{"formula": "TeP2O6F2", "sg": "P-3", "xc": "HSE06+BSE", "ground-state direct-exciton binding energy [eV]": 0.802, "photon energy of the first optically allowed exciton resonance [eV]": 4.338, "refractive index n at 589 nm with electron-hole interaction": 1.867}
{"formula": "scandium oxysulfide", "sg": "P-3m1", "case": "ε_[0001] = -1.5%, uniaxial", "xc": "G0W0+BSE", "ground-state direct-exciton binding energy [eV]": 0.309, "refractive index n at 589 nm with electron-hole interaction": 2.375}
{"formula": "C5N4", "sg": "R3c", "case": "P = 2 GPa", "xc": "HSE06+BSE", "ground-state direct-exciton binding energy [eV]": 2.188, "photon energy of the first optically allowed exciton resonance [eV]": 5.850, "refractive index n at 589 nm with electron-hole interaction": 1.730}
{"formula": "CsHSe", "sg": "I4mm", "xc": "HSE06+BSE", "ground-state direct-exciton binding energy [eV]": 1.042, "photon energy of the first optically allowed exciton resonance [eV]": 2.494}
{"formula": "TiSi2O6", "sg": "C2", "xc": "G0W0+BSE", "ground-state direct-exciton binding energy [eV]": 2.238, "photon energy of the first optically allowed exciton resonance [eV]": 5.994, "refractive index n at 589 nm with electron-hole interaction": 1.665}
{"formula": "RbHgGaF6", "sg": "P312", "xc": "HSE06+BSE", "ground-state direct-exciton binding energy [eV]": 2.113, "photon energy of the first optically allowed exciton resonance [eV]": 3.063, "refractive index n at 589 nm with electron-hole interaction": 1.561}
{"formula": "CsKAg2O4", "sg": "C2", "case": "-3% biaxial strain in (001), no Poisson relaxation", "xc": "HSE06+BSE", "ground-state direct-exciton binding energy [eV]": 1.981, "photon energy of the first optically allowed exciton resonance [eV]": 1.777}
{"formula": "AgZnAsO4", "sg": "I-4", "case": "+0.75% biaxial strain parallel to (001)", "xc": "HSE06+BSE", "ground-state direct-exciton binding energy [eV]": 0.616, "photon energy of the first optically allowed exciton resonance [eV]": 2.744, "refractive index n at 589 nm with electron-hole interaction": 1.946}
{"formula": "zirconium(IV) chloride", "sg": "I-42m", "xc": "HSE06+BSE", "ground-state direct-exciton binding energy [eV]": 2.667, "photon energy of the first optically allowed exciton resonance [eV]": 3.502, "refractive index n at 589 nm with electron-hole interaction": 1.803}
{"formula": "AlB5N6", "sg": "P3m1", "case": "+1.5% biaxial strain parallel to (0001)", "xc": "HSE06+BSE", "ground-state direct-exciton binding energy [eV]": 0.751, "photon energy of the first optically allowed exciton resonance [eV]": 5.798, "refractive index n at 589 nm with electron-hole interaction": 2.150}
{"formula": "magnesium niobate", "sg": "Amm2", "xc": "HSE06+BSE", "ground-state direct-exciton binding energy [eV]": 2.086, "photon energy of the first optically allowed exciton resonance [eV]": 3.128, "refractive index n at 589 nm with electron-hole interaction": 1.853}
{"formula": "HfSiO4", "sg": "I41/amd", "case": "+3% biaxial strain in the (001) plane", "xc": "HSE06+BSE", "ground-state direct-exciton binding energy [eV]": 1.077, "photon energy of the first optically allowed exciton resonance [eV]": 6.143, "refractive index n at 589 nm with electron-hole interaction": 1.981}